Simulation summary

bare Cu(111), reaction IiPr → C9H15N2* + H* (by C-H scission; IiPr = 1,3-diisopropylimidazol-2-ylidene), 1.48 nm² cell, gas at 10 Pa by transition-state theory on rev-vdW-DF2//r²SCAN+rVV10 (remark: this method missed its lab check on sticking probabilities) => Arrhenius activation energy of the reaction from the adsorbed state (250 °C) 1.29 eV, log10 of the rate constant of the reaction from the adsorbed state in s⁻¹ (250 °C) 0.1, log10 of the reverse rate constant in s⁻¹ (250 °C) 6.6, log10 of the reaction probability per collision (250 °C) -0.2
gas-phase reaction Ta(NEt)H3 → Ta(NEt)H2 + H by ωB97M-V//PBE0-D3(BJ) (remark: not checked against measurements) => bond dissociation enthalpy at 298 K 335.9 kJ/mol, Gibbs energy of reaction at 298 K and 1 bar 301 kJ/mol, Gibbs energy of reaction at 500 K and 1 bar 276 kJ/mol, Gibbs energy of reaction at 700 K and 1 bar 252 kJ/mol